Task: estimate the r²SCAN result for rhombohedral ZnH12TeO9 (space group R3) (at 3 gigapascals).
Answer: mean electron effective mass 1.55 electron masses

Task: estimate the SevenNet-l3i5 (machine-learned potential) result for NbAs (space group I41md).
Answer: shear modulus (Hill average) 71.40 GPa, Young's modulus (Hill average) 189.0 GPa, elastic constant C11 269.9 GPa, elastic constant C12 168.8 GPa, elastic constant C13 138.6 GPa and elastic constant C33 203.4 GPa